First-principles data

At the AM05 level, PdFeCo6 in Cmmm (remark: doubtful: it includes the strain energy of another functional's geometry) shows a formation energy of 0.1 eV/atom. At the r2SCAN level, K2Pt4SeS5 in Cm shows a formation energy of -0.8 eV/atom. At the MACE-MPA-0 (machine-learned potential) level, sulvanite-type Cu3NbTe4 shows a formation energy of -0.1 eV/atom. According to HSE06, YPt5As in P4/mmm (remark: doubtful: it includes the strain energy of another functional's geometry) has a formation energy of -0.9 eV/atom. According to HSE06, Sr2ScBiO6 in Fm-3m has a formation energy of -2.5 eV/atom. According to r2SCAN+rVV10, C10H6B2F4N4 in C2/m (remark: doubtful: it includes the strain energy of another functional's geometry) has a formation energy of -0.5 eV/atom. According to HSE06, Ca2NiAu3Ga4 in P-4m2 (remark: doubtful: it includes the strain energy of another functional's geometry) has a formation energy of -0.5 eV/atom. According to revTPSS, AgNCO in Cm (remark: doubtful: it includes the strain energy of another functional's geometry) has a formation energy of -0.1 eV/atom. According to PBEsol, YTiAu6 in Pmm2 has a formation energy of -0.5 eV/atom. At the PBEsol level, GeZrO3 in R3m (remark: doubtful: two programs disagree under PBEsol) shows a formation energy of -2.5 eV/atom. According to MACE-MPA-0 (machine-learned potential), Sr2LaTaO6 in R-3 has a formation energy of -3.3 eV/atom. At the MACE-MPA-0 (machine-learned potential) level, WTa4 in C2/m shows a formation energy of 0.0 eV/atom. At the LDA level, HfPdCo in I4mm (remark: doubtful: it includes the strain energy of another functional's geometry) shows a formation energy of -0.3 eV/atom. According to r2SCAN, AgCuBi in I4/mmm has a formation energy of 0.1 eV/atom. According to SevenNet-0 (machine-learned potential), Zr4TiN5 in C2/m has a formation energy of -1.3 eV/atom. According to LDA, C6H8Al2O4 in P-1 (remark: doubtful: it includes the strain energy of another functional's geometry) has a formation energy of -0.9 eV/atom. According to SCAN+rVV10, ThTeF2 in Pmmn (remark: doubtful: it includes the strain energy of another functional's geometry) has a formation energy of -3.3 eV/atom. At the AM05 level, W3As4 in I4/mmm (remark: doubtful: it includes the strain energy of another functional's geometry) shows a formation energy of 0.2 eV/atom. According to PET-MAD-S 1.6 (machine-learned potential), Cu2In3Au2 in C2/m has a formation energy of -0.1 eV/atom. At the LDA level, BaSrSn4 in P2/m (remark: doubtful: it includes the strain energy of another functional's geometry) shows a formation energy of -0.6 eV/atom. According to SCAN, Zr2MnIn in P4/mmm (remark: doubtful: it includes the strain energy of another functional's geometry) has a formation energy of -0.3 eV/atom. At the r2SCAN level, Zr3AlP in Cmcm shows a formation energy of -0.8 eV/atom. At the WC level, AgAuGeO2 in C2/c (remark: doubtful: it includes the strain energy of another functional's geometry) shows a formation energy of -0.5 eV/atom. According to HSE06, Cs3RbSe2 in Ibam has a formation energy of -1.2 eV/atom.